First-principles data

[r²SCAN+rVV10//rev-vdW-DF2] *CHCHCHC → *CHCHCC + *H on CoSi₂(111) (Si-terminated) (remark: not checked against measurements): reaction energy with each species adsorbed separately = 0.47 eV
[r²SCAN+rVV10//rev-vdW-DF2] I-elimination step SiIN(C(CH₃)(NCH₃))(CH₃)(ad) → SiN(C(CH₃)(NCH₃))(CH₃)(ad) + I(ad) on the Ni termination of δ-Ni₂Si(100) (axis convention b < a < c) (remark: not checked against measurements; an adsorbate has partly split; the surface itself rearranges): reaction energy with each species adsorbed separately = -0.52 eV